{"formula": "rhombohedral TiAlO3", "sg": "R-3", "case": "fixed TiRuO3 cell", "xc": "r2SCAN", "lowest optical phonon at the zone centre (negative if imaginary) [cm⁻¹]": -1232}
{"formula": "Ta3Pt4Cu", "sg": "Pmmm", "case": "on the lattice of Ta3Ru4Cu", "xc": "PBEsol", "lowest optical phonon at the zone centre (negative if imaginary) [cm⁻¹]": -111.6}
{"formula": "monoclinic Mo3Ni2", "sg": "C2/m", "xc": "PBEsol", "lowest optical phonon at the zone centre (negative if imaginary) [cm⁻¹]": 123.5}
{"formula": "orthorhombic PbSi2CGe2", "sg": "Imm2", "case": "fixed SnSi2CGe2 cell", "xc": "PBEsol", "lowest optical phonon at the zone centre (negative if imaginary) [cm⁻¹]": 35.36}